DFT results

compound & symmetry & case & method & result \\
\hline
3R-MoSSe & R3m & sheet, 1 layer & r2SCAN+D3(BJ) & average nearest-neighbor distance 2.447 angstrom; height difference Δz between the highest and lowest atoms 3.212 angstrom; cell length a 3.237 angstrom \\
gamma-TiAl & P4/mmm & (110) surface, 10.0 Å film & DFT (PBE) & average nearest-neighbor distance 2.795 angstrom; distance between the top and bottom atomic planes of the slab 7.941 angstrom; shortest interatomic contact 2.783 angstrom \\